Mg4SnSb [P4/mmm, tetragonal] was studied in vdW-DF2, where its formation energy from the elements equals -0.2 eV/atom.
Within LDA, Cu2MnSbS4 [I-42m, tetragonal] (remark: doubtful: it includes the strain energy of another functional's geometry) is found to have a formation energy from the elements of -0.3 eV/atom.